r²SCAN+rVV10+SOC predicts that InSnBi [F-43m, no. 216] has a volume of 33.3 Å³ per atom. revPBE0 predicts that BeLi2SiTe4 [I-4, no. 82] has a calculated direct gap Eg,dir of 3.385 eV.